Calculated properties

Ti$_{2}$W$_{2}$C$_{3}$ (titanium tungsten carbide) [No. 12] by SOGGA → density of states within about 0.2 eV of the Fermi level 0.346 states/eV per atom
Au$_{3}$In$_{2}$Bi$_{2}$ intermetallic [No. 12], (110)-oriented surface, film 4.1 angstroms in thickness by DFT (r2SCAN) → density of states within about 0.2 eV of the Fermi level 0.561 states/eV per atom
Ca$_{2}$Au$_{2}$Al intermetallic [No. 15], (100)-oriented surface, film 14.8 angstroms in thickness by hybrid DFT (HSE06) → density of states within about 0.2 eV of the Fermi level 0.412 states/eV per atom
HfZrTi2N4 [P4mm], (110) surface, 8.8 Å film by DFT (PBEsol) → density of states within about 0.2 eV of the Fermi level 0.481 states/eV per atom
CaYPt$_{4}$In$_{2}$ intermetallic [No. 187] by BEEF-vdW → density of states within about 0.2 eV of the Fermi level 0.428 states/eV per atom
MgScAu$_{2}$Si$_{2}$ (magnesium scandium gold silicide) [No. 187], (11$\bar{2}$0)-oriented surface, film 8.4 angstroms in thickness by DFT (PBEsol) → density of states within about 0.2 eV of the Fermi level 0.462 states/eV per atom
ScPd2AgGa2 [P-3m1], (10-10) surface, 7.6 Å film by OFR2 → density of states within about 0.2 eV of the Fermi level 0.594 states/eV per atom
CaIrGaSn [Cmc21] by HSEsol+SOC → density of states within about 0.2 eV of the Fermi level 0.376 states/eV per atom
Y3PtAl3Si2 [P-62m] by DFT (LDA) → density of states within about 0.2 eV of the Fermi level 0.398 states/eV per atom
YbRu$_{2}$Si$_{2}$ (ytterbium ruthenium silicide), (100)-oriented slab, ≈8-Å-thick layer by DFT (r2SCAN) → density of states within about 0.2 eV of the Fermi level 0.486 states/eV per atom
Pt$_{6}$Cu$_{5}$Sb (platinum copper antimonide), (001)-oriented slab, about 12 Å thick, orientation given in the ordered crystal's axes, with gold in place of the outermost copper by vdW-DF-C09 → density of states within about 0.2 eV of the Fermi level 0.466 states/eV per atom
Ti4CSb2 [I4/mmm], (001) surface, 21.0 Å film by r2SCAN+SOC → density of states within about 0.2 eV of the Fermi level 0.872 states/eV per atom
Sc2InSe [R-3m], (11-20) surface, 5.4 Å film by DFT (PBEsol) → density of states within about 0.2 eV of the Fermi level 0.856 states/eV per atom
CuZn2Al [Pmmn], (100) surface, 8.6 Å film by r2SCAN+rVV10 (remark: doubtful) → density of states within about 0.2 eV of the Fermi level 0.229 states/eV per atom
In$_{4}$Bi intermetallic [No. 12], (001)-oriented surface, film 11.0 angstroms in thickness by HSE12s → density of states within about 0.2 eV of the Fermi level 0.520 states/eV per atom
V$_{4}$Pt$_{5}$Au intermetallic [No. 123], (110)-oriented surface, film 5.7 angstroms in thickness by hybrid DFT (HSE06) → density of states within about 0.2 eV of the Fermi level 0.629 states/eV per atom
TiB [Cmcm], (100) surface, 8.1 Å film by rMS-RPBEl → density of states within about 0.2 eV of the Fermi level 0.535 states/eV per atom
Ti$_{3}$ZnAl intermetallic [No. 63], (110)-oriented surface, film 7.6 angstroms in thickness by vdW-DF-cx → density of states within about 0.2 eV of the Fermi level 1.199 states/eV per atom
In2BiTe [Cmcm], (001) surface, 6.1 Å film by DFT (r2SCAN) (remark: doubtful) → density of states within about 0.2 eV of the Fermi level 0.367 states/eV per atom
MgHfBi intermetallic [No. 129], (100)-oriented surface, film 8.7 angstroms in thickness by hybrid DFT (HSE06) → density of states within about 0.2 eV of the Fermi level 0.274 states/eV per atom
HfPt$_{2}$ intermetallic, (101)-oriented slab, ~13 Å thick ({301} of the parent tetragonal lattice), outermost Pt replaced by Cu by hybrid DFT (HSE06) → density of states within about 0.2 eV of the Fermi level 0.353 states/eV per atom
Ge2C [I-4m2], (100) surface, 5.2 Å film by DFT (PBEsol) → density of states within about 0.2 eV of the Fermi level 0.524 states/eV per atom
AgCu$_{7}$ intermetallic [No. 139] by DFT (r2SCAN) → density of states within about 0.2 eV of the Fermi level 0.292 states/eV per atom
BaPdSb2 [Cmcm] by r2SCAN+D3(BJ)+SOC (remark: doubtful) → density of states within about 0.2 eV of the Fermi level 0.306 states/eV per atom
ZrNi$_{3}$Zn$_{2}$ intermetallic [No. 164], (10$\bar{1}$0)-oriented surface, film 7.2 angstroms in thickness by DFT (PBEsol) → density of states within about 0.2 eV of the Fermi level 0.602 states/eV per atom
NbNiSi (niobium nickel silicide) [No. 62], (001)-oriented surface, film 10.5 angstroms in thickness by vdW-DF-cx → density of states within about 0.2 eV of the Fermi level 0.795 states/eV per atom
Ca$_{2}$PtPd intermetallic [No. 225], (110)-oriented surface, film 7.3 angstroms in thickness by r2SCAN+SOC (remark: doubtful) → density of states within about 0.2 eV of the Fermi level 0.292 states/eV per atom
Hf$_{2}$Ti$_{2}$BiSb (hafnium titanium bismuth antimonide) [No. 107] by DFT (r2SCAN) → density of states within about 0.2 eV of the Fermi level 0.588 states/eV per atom
Mo3Pd2N [P4132], (001) surface, 10.2 Å film by HSE03 → density of states within about 0.2 eV of the Fermi level 0.501 states/eV per atom
Hf$_{4}$RhPd intermetallic [No. 65], (100)-oriented surface, film 9.2 angstroms in thickness by r2SCAN+SOC → density of states within about 0.2 eV of the Fermi level 0.712 states/eV per atom
BaPtBi$_{3}$ intermetallic [No. 31], (010)-oriented surface, film 13.1 angstroms in thickness by hybrid DFT (HSE06) → density of states within about 0.2 eV of the Fermi level 0.381 states/eV per atom
MoPt$_{3}$Cu$_{2}$ intermetallic [No. 123], (101)-oriented surface, film 10.7 angstroms in thickness by r2SCAN+SOC → density of states within about 0.2 eV of the Fermi level 0.680 states/eV per atom